First-principles data

[r2SCAN+rVV10] Ca7Ge2S6 (space group R-3m), neutral sulfur vacancy, in the sulfur-rich limit: energy of formation = 5.4 eV
[DFT-r2SCAN] TiV2W (space group Fm-3m), face: (1 0 0): surface energy of the most stable (100) termination = 1.80 J/m2, (100) work function for the energetically most favorable termination = 3.39 eV
[r2SCAN+rVV10] MgZn2Al2Te6 (space group C2): net magnetic moment μ = 0.0 μB per atom
[DFT-r2SCAN] MgZnO2 (space group Pbam): net magnetic moment μ = 0.0 μB per atom
[DFT-r2SCAN] MoAlB MAB phase (010) (remark: on (010), nearest to Al): r²SCAN barrier height Eb for dissociative chemisorption of gaseous H2 = 0.24 eV, r2SCAN TS energy for H2 dissociation relative to the gas-phase molecule and clean surface = 0.24 eV, EFS(H2 dissociation, adjacent fragments, r²SCAN) = -1.22 eV
[DFT-r2SCAN] NaBiW2O8 (space group I-4): net magnetic moment μ = 0.0 μB per atom
[DFT-HSE06] AgAlSi2As4 (space group I-4): calculated Eg = 1.4 eV
[DFT-r2SCAN] C54 TiGe2: density = 6.76 g/cm³, E_coh = 4.54 eV atom⁻¹, density of states at the Fermi level = 0.33 per eV per atom; vs measured: density = 6.69 g/cm³ (TiSi2 type, X-ray)
[DFT-r2SCAN] NaMnAlO4 (space group Pmmn): formation enthalpy = -2.5 eV atom⁻¹
[evGW0] BaIn2SiSe2S4 (space group P3_1): calculated Eg = 3.6 eV
[DFT-r2SCAN] Ba24In16P31Cl (space group P1): shear elastic modulus = 20 GPa, Young's modulus = 52 GPa
[DFT-PBEsol] MgRh2Bi (space group P4/nmm): density = 9.35 g/cm³, signed distance to the hull of all other phases (positive above) = 247 meV/atom, density of states at the Fermi level = 0.72 per eV per atom
[DFT-r2SCAN] K6Si2H5S4F (space group P21): energy gain upon hole self-trapping = 1.03 eV, hole polaron level depth (ε_pol − E_VBM) = 2.05 eV
[DFT-HSE06] BaSrGaSbO6 (space group F-43m): calculated Eg = 2.6 eV
[DFT-r2SCAN] BiRhO3 (space group Cmcm): density = 9.81 g/cm³, signed distance to the hull of all other phases (positive above) = 1 meV/atom, E_coh = 4.35 eV atom⁻¹
[r2SCAN+rVV10] AsO (space group P3m1): net magnetic moment μ = 0.0 μB per atom
[DFT-r2SCAN] ScPt9In4 (space group P63/mmc): cell volume per atom = 18 Å³ per atom
[r2SCAN+rVV10] Sc5HfN5 (space group C2/m): bulk modulus = 196 GPa
[r2SCAN+U] Ca4VO5 (space group I4/m): shear elastic modulus = 86 GPa, Young's modulus = 209 GPa
[DFT-r2SCAN] Mg2Ta2Mo3N8 (113) (space group Cmcm): specific surface energy = 2.4 J/m2
[G0W0@r2SCAN] KNaAl2Te2S2 (space group C2/c), against: water: calculated QP gap at the G0W0 level = 3.86 eV
[DFT-r2SCAN] VRu3 (space group P2_1/m): formation enthalpy = -0.1 eV atom⁻¹
[DFT-r2SCAN] Mn4ZnC2 (space group Pnma): largest local moment = 2.77 μB, Js = 1.58 T, absolute spin polarisation at the Fermi level = 60 %, energy gain of the FM state over the most stable alternative spin configuration = 53 meV per magnetic atom
[DFT-HSE06] KGaZrSe4 (space group C2/m): calculated direct band gap = 1.08 eV, density = 4.16 g/cm³